First-principles data

With ωB97M-V/SMD//B3LYP-D4, we obtain for the aqueous oxidation of the Si-P bond of SiH2(OH)-PH2 (a cluster model of phosphorus-doped silicon) by H2O2 with NH3 (1 mol dm⁻³ preassociated etchant, 3 further water molecules treated explicitly, oxidation in more than one elementary step) (remark: this method missed its lab check; the change with temperature is unreliable) a Gibbs energy barrier at 80 °C (largest rise from the reactants or any minimum reached first) of 65.4 kJ/mol and a log10 of the Eyring rate per bond in s⁻¹ (80 °C, 1 mol/L of preassociated etchant) of 3.2.

With ωB97M-V/SMD//B3LYP-D4, we obtain for OH⁻-induced rupture of the Si–Si bond in the model silicon cluster SiH3-SiH3 in water (1 M etchant, 4 more waters treated explicitly, associative channel) (remark: this method missed its lab check) a Gibbs energy of the reactant complex relative to the separated reactants (25 °C) of 29.5 kJ/mol, a Gibbs energy of the first transition state relative to the separated reactants (Si-O forms, 25 °C) of 43.6 kJ/mol, a Gibbs energy of the first intermediate relative to the separated reactants (adduct, 25 °C) of 33.6 kJ/mol, a Gibbs energy of the second transition state relative to the separated reactants (Si-Si breaks, 25 °C) of 40.2 kJ/mol, a Gibbs energy of the second intermediate relative to the separated reactants (with the bond broken and a new group on the center, 25 °C) of 23.7 kJ/mol and a Gibbs energy of the third transition state relative to the separated reactants (H transfer, 25 °C) of 25.1 kJ/mol.

Calculations on a freestanding nanowire (growth direction [110], diameter 0.64 nm) of Mo3 Si1 [Pm-3n, No. 223] (15 atoms per unit cell, composition Mo11Si4) with DFT-r2SCAN yield a share of the bulk's bonds lost in the ideal cut (bonds of up to 3.28 Å) of 43 % and a share of undercoordinated atoms in the ideal cut of 93 %.

With RPBE on rescaled rev-vdW-DF2 geometries, we obtain for outward F diffusion at ZrSi2(021) (Si-terminated) (a, b, c with c < a < b, 1.6 atoms of F per nm², segregation from the most stable site ≤ 2.58 Å deep to the most stable surface site) (remark: not checked against measurements) an overall barrier (without zero-point energy) of 0.27 eV.

With HSE06 ΔSCF on r2SCAN geometries, we obtain for a hydroxyl's O at interstitial H (charge +1) in amorphous InGaZnO_x (In/Ga/Zn molar ratio 2/3/1) (remark: a learned potential made the glass; without the cell's charged background, about 0.2 eV higher per unit of positive charge; some sites aren't minima in HSE06; some sites include a lasting rearrangement of the glass) a core-level O 1s binding-energy shift (relative to its element's mean in the defect-free film, mean over the 9 sites where it's bonded to 1 In and 1 Ga) of 1.36 eV, a core-level O 1s binding-energy shift (relative to its element's mean in the defect-free film, mean over the 3 sites where it's bonded to 1 In and 2 Ga) of 1.57 eV and a core-level O 1s binding-energy shift (relative to its element's mean in the defect-free film, mean over the 4 sites where it's bonded to 1 In, 1 Ga and 1 Zn) of 1.30 eV.

With r2SCAN+rVV10, we obtain for the band of the O-H stretch of weakly hydrogen-bonded OH bonded to Si (6 modes per cell) at the reacting site after the step O-H* + MoO2Cl2 → O-MoO2Cl* + HCl on 4H-SiC(0001) with one Si–OH bond at every outermost Si atom (1.0 nm² supercell) (remark: not checked against measurements; an idealized termination; the product may have lower forms) an infrared intensity (per cell, field normal to the surface) of 96 km/mol.

Calculations on an O atom (bonded to 4 In; 3.89 Å from the defect) at interstitial H (charge +1; as a hydroxyl; nearest metals In at 2.6 Å, In at 2.6 Å, In at 2.8 Å, Ga at 2.8 Å and Ga at 3.0 Å) in non-crystalline In-Ga oxide of metal composition In:Ga = 2:1 with DFT-r2SCAN (remark: not checked against measurements; a learned potential made the glass; without the cell's charged background, about 0.2 eV higher per unit of positive charge; with the core hole its sign may differ) yield an initial-state O 1s binding-energy shift (relative to its element's mean in the defect-free film) of 0.62 eV and an initial-state O 1s binding-energy shift (relative to the same atom without the defect) of 0.04 eV.

Calculations on O_i defect in amorphous In-Ga-Zn oxide, cation ratio In:Ga:Zn = 1:1:4 (site that relaxes to a peroxide ion in charge state 0, with one O bonded to Zn at 2.00 Å and In at 2.20 Å and the second O to two Zn at 1.97 and 1.99 Å, E_F = E_CBM, μ referenced to ½O2) with HISS (remark: a learned potential made the glass; not checked against measurements, and a related check on crystals missed; a single hole may be bound too weakly; one site in one model; includes a lasting rearrangement of the glass; a lower form of another sort isn't counted) yield a formation energy (charge -1) of -0.57 eV.

With DFT-r2SCAN, we obtain for a Ge monovacancy near the interface between Al2O3 and Ge(001) (0.6 Å into the Ge from interface 1, the upper (001) face of Ge against Al2O3, at a site bonded to 2 Ge + 2 O) (remark: one site in one model; shallow levels aren't counted; includes a wider rearrangement of the stack; the carrier is trapped on other atoms nearby; its rebonding leaves an atom further out short of a bond) a stable charge with the Fermi level at the VBM of Ge of -1 e and a stable charge with the Fermi level at the CBM of Ge of -2 e.

Calculations on an Al atom (in C2H5Al; bonded to 2 C, and to 2 Ta of the surface) of reacted AlMe3 (split into C2H5Al (on Ta), H (on Ta) and CH3 (on Ta)) on bare (110)-oriented tantalum surface (surface concentration Γ = 0.81 nm⁻²) with PBEsol ΔSCF on r2SCAN+rVV10 geometries (remark: not checked against measurements; other products may be lower) yield a core-level Al 2p3/2 binding-energy shift (relative to Al bonded to 3 C in gaseous AlMe3, after adding the adsorbate-free surface's work function) of -2.02 eV.

With DFT-r2SCAN, we obtain for a Zn atom (bonded to 4 O; 2.70 Å from the defect) at interstitial H (charge -1; as a hydroxyl; nearest metals Ga at 2.5 Å, Zn at 2.6 Å, Zn at 2.7 Å, Ga at 2.7 Å and Ga at 3.6 Å) in non-crystalline Ga-Zn oxide of metal composition Ga:Zn = 1:1 (remark: not checked against measurements; a learned potential made the glass; metals trap two of the electrons; includes a lasting rearrangement of the glass; without the cell's charged background, about 0.2 eV higher per unit of positive charge; with the core hole its sign may differ) an initial-state Zn 1s binding-energy shift (relative to its element's mean in the defect-free film) of -0.05 eV and an initial-state Zn 1s binding-energy shift (relative to the same atom without the defect) of -0.17 eV.

Calculations on the Ge-Si pair (GeZr–SiZr) in baddeleyite (ZrO2) (charge -1, spin 1/2, about C1 symmetry, nucleus: O with 3 Zr at 2.15 to 2.29 Å and 1 Ge at 2.36 Å, 2.36 Å from the atom with the most spin) with PBEsol on HSE06 geometries (remark: this charge is never the stable one) yield an isotropic ¹⁷O hyperfine coupling a of -45.5 MHz, an axial ¹⁷O hyperfine coupling b (A∥ = a + 2b) of -13.2 MHz, a quadrupole coupling eQVzz/h of ¹⁷O of 1.05 MHz and a net spin on the atom (in its Voronoi cell) of 0.098 electrons.

Calculations on an O atom (in C7H6O; bonded to C, and to Si of the surface) of reacted benzaldehyde (turned into C8H9O (with CH3 from the slab, on Si)) on amorphous SiO2 slab with 2.1 –OSiMe3/nm² and 2.1 OH/nm² on its surface (surface concentration Γ = 0.69 nm⁻²) with HSE06 ΔSCF on r2SCAN+rVV10 geometries (remark: not checked against measurements; one small patch, and a learned potential made the glass; the surface is metastable, as it has a lower form; other products may be lower) yield a core-level O 1s binding-energy shift (relative to O bonded to C in gaseous benzaldehyde) of -0.64 eV.

Calculations on N on C's site next to Sn on C's site in C [Fd-3m] (charge 0, spin 1/2, about Cs symmetry, nucleus: N with 2 C at 1.41 Å and 1 Sn at 1.85 Å, part of the defect, 2.01 Å from the atom with the most spin) with r2SCAN on HSE06 geometries (remark: in a test radical the isotropic part was over 25% off the all-electron value) yield an isotropic ¹⁴N hyperfine coupling a of 129 MHz and an axial ¹⁴N hyperfine coupling b (A∥ = a + 2b) of 9.78 MHz.

With RPBE on r2SCAN+rVV10 geometries, we obtain for isolated Re atom on defective free-standing ML 1T-TiS2 (one V_S, upper S sublayer) (remark: the same calculation in r2SCAN+rVV10 missed its lab check) a binding energy (at its deepest site, against the free atom, positive if bound) of 4.86 eV, an energy relative to the free atom (at the transition state for passing through) of -3.22 eV, an energy relative to an adatom on the pristine sheet (at its deepest site) of -0.55 eV and an energy relative to an adatom on the pristine sheet (at the transition state for passing through) of 1.09 eV.

With DFT-r2SCAN, we obtain for an additional O atom in a-Mo36Si18N46 (in one cell, at the highest saddle of the easiest endless path, with nearby atoms Si 1.61, Mo 1.89, N 2.22 Å away, without zero-point energy) (remark: not checked against measurements; for H in metallic glasses such barriers are mostly above the measured ones; a learned potential made the glass) an activation energy of permeation (per atom, from triplet O2 gas) of -0.74 eV and an activation energy of diffusion of 2.67 eV.

With RPBE ΔSCF on r2SCAN+rVV10 geometries, we obtain for a Cl atom (bonded to Mo, and to Si and Co of the surface; one of 2 alike) of intact adsorbed MoCl5 on clean CoSi2(111) surface with Si–Co–Si trilayer termination (surface concentration Γ = 0.91 nm⁻²) (remark: its lab check passed, but had no case like this; at best metastable, as a reacted form is lower) a core-level Cl 2p3/2 binding energy (from the Fermi level, calibrated to one measured line) of 198.81 eV.

With RPBE on r2SCAN geometries, we obtain for Pd replacing Ti at the metal-centered coherent twin boundary (cations on the twin plane), (111), in N1 Ti1 [Fm-3m, No. 225] (remark: not checked against measurements; the reference site may not be converged; a lower structure may be missing) a segregation energy (on the site nearest the fault plane, negative if bound) of -0.521 eV.

Calculations on one CH4 molecule in amorphous phase of As2Se3 (static, min.-energy site, 1 cell, d(center–nearest atom) = 2.63 Å in pristine glass, min. contact d(H···Se) = 2.70 Å) with r2SCAN+rVV10 (remark: a learned potential made the glass) yield a harmonic wavenumber of the guest with the glass held still (13th highest mode) of 160 cm-1, a harmonic wavenumber of the guest with the glass held still (14th highest mode) of 140 cm-1 and a harmonic wavenumber of the guest with the glass held still (15th highest mode) of 120 cm-1.

Calculations on Hf0.5Zr0.5O2 + 6.25 at.% Sc + 6.25 at.% P (cation basis), orthorhombic Pbca, antipolar (zero external stress, random alloy modelled by one Hf14Zr14Sc2P2O64 SQS) with DFT-PBEsol (remark: not checked against measurements) yield an energy relative to the polar Pca21 phase of 18.2 meV per formula unit.

Calculations on the reaction O-H* + O-HfBr3* → (O)2HfBr2* + HBr (later ligand exchange; following O-H* + HfBr4 → O-HfBr3* + HBr; the grafted Hf is bonded to two O and one OH of the surface) on hydroxylated monoclinic HfO2(-111) surface with terminal and bridging OH densities of 2.3 and 2.3 nm⁻², respectively (surface cell area 1.31 nm²) with rev-vdW-DF2//r2SCAN+rVV10 (remark: r2SCAN+rVV10 missed its lab check on barriers; a lower path may exist; other bonds change too; the path ends above the lowest product, and the step's own rise may be far lower; the saddle may be that of another motion) yield an overall barrier (largest rise from any state to a later one, desorption included) of 2.21 eV.

With DFT-r2SCAN, we obtain for an In atom (bonded to 4 O; to 5 O without the defect; 2.68 Å from the defect) at interstitial H (charge -1; as H on metal; nearest metals Ga at 1.8 Å, In at 2.0 Å, In at 2.7 Å, Ga at 3.2 Å and In at 3.4 Å) in amorphous In-Ga oxide (In:Ga = 1:2) (remark: such values missed their lab check, which had only other elements; a learned potential made the glass; usually not the lowest form at this charge) a quadrupole coupling C_Q of ¹¹⁵In of 392 MHz and a field-gradient asymmetry η of 0.28.

Calculations on Mn replacing Zn (MnZn) in O1 Zn1 (RTA at 300 K, q = +1, S = 4/2, n_def = 1×10²⁰ cm⁻³, without phonon–carrier scattering) with PBEsol (partly with r2SCAN force constants) + T-matrix and Boltzmann transport (remark: the same calculation in r2SCAN missed its lab check on dopants that give free carriers; the defect's scattering is probably a little low; leaves out scattering by the defect's spin or reorientation; from a small supercell, whose images affect the defect strongly; sensitive to a small gap between the defect's levels) yield a phonon frequency (below which 50% of the heat is carried) of 1.9 THz and a phonon mean free path (below which 50% of the heat is carried) of 110 nm.

With r2SCAN ΔSCF, we obtain for Au on Ga's site in zinc-blende GaAs [F-43m] (charge -2, atom: Ga with 4 As at 2.41 to 2.47 Å, 4.0 Å from the defect) (remark: such values missed their lab check, which had only other elements; one k-point can split like atoms by about 0.3 eV) a core-level Ga 2p binding-energy shift (relative to the perfect crystal) of -0.58 eV, an initial-state part of the Ga 2p shift (relative to the perfect crystal) of -0.55 eV and a final-state (screening) part of the Ga 2p shift (relative to the perfect crystal) of -0.03 eV.